Simulation summary

crystal  space group  case  functional  remark  result
a-In-Ga-O (In:Ga = 3:1) containing an O_i defect  -  at a site where it rests at charge 0 as a peroxide ion, with O bonded to In at 2.11 Å, In at 2.13 Å, and O bonded to In at 2.12 Å, Ga at 2.14 Å  DD-PBE0  a learned potential made the glass; not checked against measurements, and a related check on crystals missed; a single hole may be bound too weakly; one site in one model; includes a lasting rearrangement of the glass  effective correlation energy U -0.40 eV
NbC  Fm-3m  Na migration by the vacancy mechanism, on Nb's site, paired with a vacancy of Nb  optB86b-vdW on r2SCAN geometries  not checked against measurements  solute–vacancy binding energy (positive = attractive) -0.13 eV
single helium atom on a pristine suspended single-layer 1H-MoTe2 membrane  -  in its physisorption well  HSE06-D3(BJ) on r2SCAN+rVV10 geometries  -  calculated Γ-point energy gap Eg in a supercell with 63 sheet atoms 1.52 eV
clean GaAs(110) slab  -  O atom (bonded to C) of intact adsorbed CO, coverage 0.74 per nm²  PBEsol ΔSCF on r2SCAN+rVV10 geometries  not checked against measurements; less sure, as electrons probably drifted into a level that the hole pulls down  O 1s binding energy shift relative to O bonded to C in gas-phase CO -3.70 eV